Within r2SCAN, the Σ73 (981)[-111] symmetric tilt grain boundary in fcc Ir (remark: a lower structure may exist) is found to have a shortest Ir–Ir interatomic distance of 2.37 Å.